- NaIrSe₂ (P3̄m1, #164): DFT-PBEsol elastic Debye temperature 255.2 K